Calculated properties

Task: estimate the result of a mean-field microkinetic model on rev-vdW-DF2 (worse than guessing on published processes) for thermal ALD of TiSi2 on Si-terminated C49-TiSi2(021) (axes a < c < b) from Ti(N(CH3)2)2Cl2, then Si2H6 (doses: 10 Pa for 2 s then 100 Pa for 10 s, with 5 s purges) (remark: this model missed its lab check; growth from the precursor alone may be false; the model has no sink for the precursor's carbon, so any that stays limits growth; some by-products' volatility is assumed; self-limited growth, with solid Si3N4 favoured; the precursor alone deposits more if its residues can form a compound).
Answer: net Si GPC at 400 °C 0.43 atoms/nm² and net Ti GPC at 400 °C 0.22 atoms/nm²